DFT results

r2SCAN ΔSCF on r2SCAN+rVV10 geometries gives a C atom (bonded to 3 F and C; one of 2 alike) of intact adsorbed hexafluoroacetylacetone (enol) on hydroxylated monoclinic HfO<sub>2</sub>(-111) slab carrying 2.3 terminal OH groups, 2.3 bridging OH groups and 2.3 H<sub>2</sub>O molecules per square nanometer of surface (adsorbate coverage of 0.76 per nm²) (remark: not checked against measurements; at best metastable, as a reacted form is lower; a bond of the surface opens) a core-level shift of C 1s with respect to the C bonded to 3 F and C in gaseous hexafluoroacetylacetone, averaged over 2 such atoms of -2.14 eV, an initial-state part of the C 1s shift (relative to C bonded to 3 F and C in gaseous Hhfac, a mean over 2 such atoms) of -0.87 eV and a final-state (screening) part of the C 1s shift (relative to C bonded to 3 F and C in gaseous Hhfac, a mean over 2 such atoms) of -1.27 eV.
HSE06 ΔSCF on r2SCAN geometries predicts that an O atom occupying a C lattice site next to a Si-on-C antisite in 4H-SiC (4H polytype, charge +2, on the C site with 4 Si at 1.88 to 1.90 Å and the C site with 4 Si at 1.89 Å, atom: C with 4 Si at 1.83 to 1.94 Å, 3.2 Å from the defect) (remark: such values missed their lab check) has a C 1s XPS chemical shift vs. the equivalent site in the defect-free crystal of 1.11 eV and a C 1s core-level binding energy shift relative to the average over C sites in the perfect crystal of 1.14 eV.
LAK ΔSCF on r2SCAN geometries predicts that a C atom (bonded to 6 Ti at 2.07 to 2.12 Å; 2.9 Å from the defect's centre; 2.0 Å into the electrode from the electrode's outer plane) at interstitial H (4.0 Å into the electrode from the electrode's outer plane) in a stack of amorphous HfO<sub>2</sub> sandwiched between Ti<sub>3</sub>AlC(001) electrodes (remark: atoms' shifts narrowly missed their lab check; one small model of the interface; the stack's own moments are left out) has a XPS binding-energy shift of C 1s from the same atom's defect-free value of 0.03 eV.
r2SCAN ΔSCF on r2SCAN+rVV10 geometries predicts that a C atom (in C4H10N; bonded to 2 H, N and C; one of 2 alike) of reacted Hf(NEt2)4 (split into C12H30HfN3 (on O) and C4H10N (on Mo)) on Mo(110), with half a layer of O in threefold hollows (2×1) (coverage 0.55 per nm²) (remark: not checked against measurements; other products may be lower) has a core-level C 1s binding-energy shift (relative to C bonded to 2 H, N and C in gaseous Hf(NEt2)4, a mean over 8 such atoms, after adding the adsorbate-free surface's work function) of -0.43 eV, an initial-state part of the C 1s shift (relative to C bonded to 2 H, N and C in gaseous Hf(NEt2)4, a mean over 8 such atoms, after adding the adsorbate-free surface's work function) of 1.40 eV and a final-state (screening) part of the C 1s shift (relative to C bonded to 2 H, N and C in gaseous Hf(NEt2)4, a mean over 8 such atoms, after adding the adsorbate-free surface's work function) of -1.83 eV.
r2SCAN ΔSCF on r2SCAN+rVV10 geometries predicts that a C atom (bonded to H, O and 2 C) of intact adsorbed iPrOH on clean Cu<sub>2</sub>O(111) (adsorbate coverage of 0.81 per nm²) (remark: not checked against measurements; another termination may be more stable; the surface is metastable, as it has a lower form; includes a rearrangement of the slab; less sure, as electrons probably drifted into a level that the hole pulls down) has a C 1s XPS binding-energy shift vs. the C with H, O and 2 C neighbors in gas-phase isopropanol of -0.01 eV and a final-state (screening) part of the C 1s shift (relative to C bonded to H, O and 2 C in gaseous iPrOH) of -1.63 eV.
PBEsol ΔSCF on r2SCAN+rVV10 geometries gives a C atom (in a molecule with no bond to the surface; bonded to 3 H and N; one of 10 alike) of intact adsorbed Ta(NMe2)5 on hydroxylated α-Al<sub>2</sub>O<sub>3</sub> (0001) facet with bridge-bonded OH at a surface concentration of 15.3/nm² (adsorbate coverage of 0.73 per nm²) (remark: not checked against measurements) a C 1s XPS binding-energy shift relative to C bonded to 3 H and N in gas-phase pentakis(dimethylamino)tantalum of -0.84 eV.
HSE06 ΔSCF on r2SCAN+rVV10 geometries predicts that a C atom (in CH3; bonded to 3 H, and to Si of the surface) of reacted AlMe3 (split into C2H6AlCl (with Cl from the slab, on Cl) and CH3 (on Si)) on Si<sub>0.5</sub>Ge<sub>0.5</sub>(100)-(2×1) with the dangling bond of every dimer atom saturated by one Cl (adsorbate coverage of 0.82 per nm²) (remark: not checked against measurements; one random arrangement of the alloy; other products may be lower) has a C 1s core-level shift with respect to C bound to 3 H and Al in gaseous TMA of -0.25 eV.
PBEsol ΔSCF on r2SCAN+rVV10 geometries gives a C atom (bonded to 3 H and Si) of intact adsorbed SiMe3Cl on AlN(0001), with three F for every four top Al atoms (coverage 1.00 per nm²) (remark: not checked against measurements; the slab has an unscreened polarization field; at best metastable, as a reacted form is lower; a bond of the surface opens) a C 1s core-level shift with respect to C bound to 3 H and Si in gaseous trimethylchlorosilane of 0.60 eV.
HSE06 ΔSCF on r2SCAN+rVV10 geometries predicts that a C atom (in C6H18N3V; bonded to 3 H and N; one of 6 alike) of the adsorbed product of the step O-H* + V(NMe2)4 → O-V(NMe2)3* + HNMe2 on α-cristobalite SiO2(101) with 4.9 single silanols per nm² (coverage 0.61 per nm²) (remark: not checked against measurements; the product may have lower forms) has a carbon 1s core-electron binding energy shift (ΔCEBE) from C bonded to 4 H in gaseous CH<sub>4</sub> of 0.15 eV.
r2SCAN ΔSCF on r2SCAN+rVV10 geometries gives a C atom (bonded to H, 2 C and Ru; C-C 1.44 to 1.48 Å, C-Ru 2.14 Å; one of 2 alike) of intact adsorbed Ru(EtCp)2 on clean Pd(111) (adsorbate coverage of 0.95 per nm²) (remark: not checked against measurements; partly dissociated, with a bond stretched by over 18%) a core-level C 1s binding-energy shift (relative to C bonded to H, 2 C and Ru in gaseous Ru(EtCp)2, a mean over 2 such atoms, after adding the adsorbate-free surface's work function) of -0.62 eV, an initial-state part of the C 1s shift (relative to C bonded to H, 2 C and Ru in gaseous Ru(EtCp)2, a mean over 2 such atoms, after adding the adsorbate-free surface's work function) of 1.65 eV and a final-state (screening) part of the C 1s shift (relative to C bonded to H, 2 C and Ru in gaseous Ru(EtCp)2, a mean over 2 such atoms, after adding the adsorbate-free surface's work function) of -2.27 eV.
PBEsol ΔSCF on r2SCAN+rVV10 geometries gives a C atom (bonded to 2 O and C) of intact adsorbed acetic acid on clean Pt(111) (adsorbate coverage of 0.94 per nm²) (remark: not checked against measurements) a work-function-corrected C 1s BE shift (adsorbate-free surface Φ added) relative to C bonded to 2 O and C in gas-phase AcOH of -1.70 eV.
PBEsol ΔSCF on r2SCAN+rVV10 geometries gives a C atom (in C6H16HfN2; bonded to 3 H and N; one of 2 alike) of the adsorbed product of the step O-H* + O-Hf(NEtMe)3* → (O)2Hf(NEtMe)2* + HNEtMe (earlier: Hf(NEtMe)4 binds at O-H and loses NEtMe as HNEtMe) on amorphous Ta2O5 with 4.7 OH per nm² (coverage 0.79 per nm²) (remark: not checked against measurements; one small patch, and a learned potential made the glass; the surface is metastable, as it has a lower form; the product may have lower forms) a C 1s core-level shift (CLS) vs. C bonded to 3 H and N in gas-phase TEMAH, averaged over 4 such atoms of -0.46 eV.